{"compound": "tetragonal MnRbAs", "space_group": "P4/nmm", "method": "r2SCAN+rVV10", "formation energy [eV per atom]": -0.66}